DFT results

crystal & symmetry & system & theory & remark & ΔP_min, lowest principal value of the transition-state elastic dipole tensor less the orientational average of the ground-state one (P > 0 for expansion) [eV] & second-largest eigenvalue of the migration dipole tensor P_sad − ⟨Pgs⟩, ground state averaged over its orientations, positive sign for dilation [eV] & ΔP_max, largest principal elastic dipole of the transition state after subtracting the orientation-averaged ground-state dipole (positive for dilatation of the crystal) [eV] \\
\hline
wurtzite GaN & P63mc & Zr migration by the vacancy mechanism, path: the lowest for long-range travel, on Ga's site, paired with a vacancy of Ga, charge -2 & HSE06 hybrid DFT & a rival form or path lies close; not checked against measurements & -3.3 & 1.4 & 15.3 \\
α-quartz SiO2 & P3221 & Cr migration by the interstitial mechanism, path: the lowest for long-range travel along one line, charge +2 & HSE06 hybrid DFT & the supercell may bias an open shell's anisotropy; not checked against measurements & -0.6 & 0.7 & 2.9 \\
baddeleyite-type HfO2 & - & Mg_i migration, path: the lowest for long-range travel within one plane, charge +2 & DFT (PBEsol) & a rival form or path lies close; not checked against measurements & 8.3 & 14.4 & 19.4 \\
C & Fd-3m, No. 227 & Mn_i migration, path: the lowest for long-range travel, charge +1 & DFT (PBEsol) & the same calculation in r2SCAN missed its lab check & -12.4 & 9.7 & 13.3 \\
HfZrO4 & Pc, No. 7 & Ag_i migration, an ordered alloy, path: the lowest for long-range travel along one line, charge +1 & HSE06 hybrid DFT & a rival form or path lies close; not checked against measurements & -11.6 & 2.5 & 21.3 \\
beta-Ga2O3 & C2/m & Ge migration by the interstitial mechanism, path: the lowest for long-range travel along one line, charge +2 & HSE06 hybrid DFT & a rival form or path lies close; not checked against measurements & -6.9 & -5.0 & 3.5 \\
bixbyite In2O3 & - & Br_i migration, path: the lowest for long-range travel, charge +1 & DFT (PBEsol) & a rival form or path lies close; not checked against measurements & -4.8 & -1.1 & 7.3 \\
rutile GeO2 & P4_2/mnm, No. 136 & F_i migration, path: the lowest for long-range travel along one line, charge +1 & HSE06 hybrid DFT & a rival form or path lies close; not checked against measurements & -14.2 & 0.7 & 7.4 \\
cubic TiC & - & N_i migration, path: the lowest for long-range travel & r2SCAN meta-GGA & a rival form or path lies close; not checked against measurements & -5.3 & 4.6 & 11.3 \\
bcc Ta & - & vacancy-mediated Au diffusion on the Ta sublattice, path: the lowest for long-range travel & r2SCAN meta-GGA & the same calculation in PBEsol missed its lab check & 0.2 & 3.5 & 3.5 \\
4H-SiC & P63mc & Co migration by the interstitial mechanism, path: the lowest for long-range travel within one plane, charge +1 & r2SCAN meta-GGA & the supercell may bias an open shell's anisotropy; not checked against measurements & -0.4 & 8.5 & 18.1 \\
diamond-cubic Ge & Fd-3m & Ta migration by the interstitial mechanism, path: the lowest for long-range travel, charge +1 & r2SCAN meta-GGA & this method missed its lab check & 3.2 & 5.9 & 12.7 \\
anatase TiO2 & - & Cl_i migration, path: the lowest for long-range travel within one plane, charge +1 & HSE06 hybrid DFT & a rival form or path lies close; a loosely converged saddle; not checked against measurements & -9.0 & 6.1 & 16.3 \\
diamond cubic Si & Fd-3m & N migration by the vacancy mechanism, path: the lowest for long-range travel, on Si's site, paired with a vacancy of Si, charge -1 & HSE06 hybrid DFT & the same calculation in r2SCAN missed its lab check & -15.1 & 8.4 & 19.9 \\
GaAs & - & P_i migration, path: the lowest for long-range travel, charge -1 & HSE06 hybrid DFT & the same calculation in r2SCAN missed its lab check & -7.0 & 3.7 & 5.2 \\
Ru & - & vacancy-mediated vanadium diffusion on the Ru sublattice, path: the lowest for long-range travel & DFT (PBEsol) & a rival form or path lies close; this method missed its lab check & -0.1 & 1.0 & 11.7 \\
fcc Ir & Fm-3m & Ga migration by the vacancy mechanism, path: the lowest for long-range travel, on Ir's site, paired with a vacancy of Ir & DFT (PBEsol) & this method missed its lab check & -1.9 & 2.7 & 15.4 \\
Nb & - & vacancy-mediated Mn diffusion on the Nb sublattice, path: the lowest for long-range travel & r2SCAN meta-GGA & an unconfirmed saddle; the same calculation in PBEsol missed its lab check & -3.1 & 6.5 & 6.5 \\
InGaZnO4 & P2/m, No. 10 & Ge_i migration, with its cations ordered, path: the lowest for long-range travel along one line, charge +2 & HSE06 hybrid DFT & a rival form or path lies close; not checked against measurements & -0.1 & 2.9 & 9.0 \\
C-type Sc2O3 & - & vacancy-mediated B diffusion on the Sc sublattice, path: the lowest for long-range travel, charge -3 & HSE06 hybrid DFT & a rival form or path lies close; not checked against measurements & -9.2 & -2.6 & 11.1 \\
alpha-Al2O3 & - & vacancy-mediated N diffusion on the O sublattice, path: the lowest for long-range travel, charge -1 & HSE06 hybrid DFT & a rival form or path lies close; a loosely converged saddle; not checked against measurements & 3.1 & 10.5 & 13.6 \\
MnP-type NiSi & - & vacancy-mediated Pd diffusion on the Ni sublattice, path: the lowest for long-range travel & DFT (PBEsol) & a rival form or path lies close; not checked against measurements & 2.3 & 5.8 & 8.4 \\
beta-Si3N4 & - & Ti_i migration, path: the lowest for long-range travel along one line, charge +2 & r2SCAN meta-GGA & the supercell may bias an open shell's anisotropy; not checked against measurements & -3.7 & -2.5 & 6.5 \\
cubic Y2O3 & Ia-3, No. 206 & vacancy-mediated Ti diffusion on the Y sublattice, path: the lowest for long-range travel, charge -2 & r2SCAN meta-GGA & a rival form or path lies close; not checked against measurements & -5.6 & 3.6 & 16.0 \\
Rh & Fm-3m & Ga migration by the vacancy mechanism, path: the lowest for long-range travel, on Rh's site, paired with a vacancy of Rh & DFT (PBEsol) & this method missed its lab check & -0.1 & 0.1 & 11.5 \\
rock-salt TiN & Fm-3m & Zr migration by the vacancy mechanism, path: the lowest for long-range travel, on Ti's site, paired with a vacancy of Ti & r2SCAN meta-GGA & not checked against measurements & -6.9 & -2.5 & 31.1 \\
HfSiO4 & I41/amd & F migration by the interstitial mechanism, path: the lowest for long-range travel along one line, charge +1 & DFT (PBEsol) & a rival form or path lies close; not checked against measurements & -12.8 & -5.7 & -3.0 \\
WC-type TaN & - & vacancy-mediated Zn diffusion on the Ta sublattice, path: the lowest for long-range travel within one plane & RPBE & not checked against measurements & 0.8 & 4.3 & 13.8 \\
rhombohedral LaAlO3 & R-3c, No. 167 & H_i migration, path: the lowest for long-range travel within one plane, charge -1 & HSE06 hybrid DFT & rough, as the host's stress is far from linear; a rival form or path lies close; not checked against measurements & -4.7 & 4.8 & 22.4 \\
Pt & - & O_i migration, path: the lowest for long-range travel & DFT (PBEsol) & this method missed its lab check & -2.8 & 2.9 & 3.7 \\
ZnO & - & Hf_i migration, path: the lowest for long-range travel within one plane, charge +4 & DFT (PBEsol) & not checked against measurements & -5.2 & -1.1 & 5.4 \\
zinc-blende SiGe & F-43m, No. 216 & F_i migration, an ordered alloy, path: the lowest for long-range travel, charge -1 & DFT (PBEsol) & not checked against measurements & -5.9 & -0.2 & 7.9 \\